First-principles data

B$_2$AsP in I-42d by r2SCAN => binding energy of a hydrogen-like acceptor 65.1 meV, orbital radius of a hydrogen-like acceptor 12.0 Å, binding energy of a hydrogen-like donor 57.5 meV, orbital radius of a hydrogen-like donor 13.2 Å, static permittivity that screens a point charge 9.2
RbGeI$_2$Cl in Cm by r2SCAN+rVV10 => binding energy of a hydrogen-like acceptor 2.0 meV, orbital radius of a hydrogen-like acceptor 130.9 Å, binding energy of a hydrogen-like donor 4.8 meV, orbital radius of a hydrogen-like donor 50.7 Å, static permittivity that screens a point charge 29.9
In$_2$SeS in Pmn2$_1$ by r2SCAN+rVV10 => binding energy of a hydrogen-like acceptor 24.6 meV, orbital radius of a hydrogen-like acceptor 17.7 Å, binding energy of a hydrogen-like donor 16.8 meV, orbital radius of a hydrogen-like donor 25.8 Å, static permittivity that screens a point charge 16.3
SnS$_2$ in R-3m by r2SCAN+rVV10 => binding energy of a hydrogen-like acceptor 144.3 meV, orbital radius of a hydrogen-like acceptor 4.3 Å, binding energy of a hydrogen-like donor 55.0 meV, orbital radius of a hydrogen-like donor 11.7 Å, static permittivity that screens a point charge 11.4
skinnerite (Cu$_3$SbS$_3$) by r2SCAN => binding energy of a hydrogen-like acceptor 92.1 meV, orbital radius of a hydrogen-like acceptor 6.4 Å, static permittivity that screens a point charge 12.1
TeSe in P3$_1$21 by r2SCAN+rVV10 => binding energy of a hydrogen-like acceptor 13.8 meV, orbital radius of a hydrogen-like acceptor 22.8 Å, binding energy of a hydrogen-like donor 3.7 meV, orbital radius of a hydrogen-like donor 90.5 Å, static permittivity that screens a point charge 21.3
CdSeS in Pca2$_1$ by r2SCAN => binding energy of a hydrogen-like acceptor 47.4 meV, orbital radius of a hydrogen-like acceptor 10.3 Å, binding energy of a hydrogen-like donor 40.7 meV, orbital radius of a hydrogen-like donor 12.4 Å, static permittivity that screens a point charge 14.4
CdTl$_2$GeS$_4$ in I-42m by r2SCAN => binding energy of a hydrogen-like acceptor 42.4 meV, orbital radius of a hydrogen-like acceptor 7.1 Å, binding energy of a hydrogen-like donor 16.9 meV, orbital radius of a hydrogen-like donor 18.0 Å, static permittivity that screens a point charge 24.6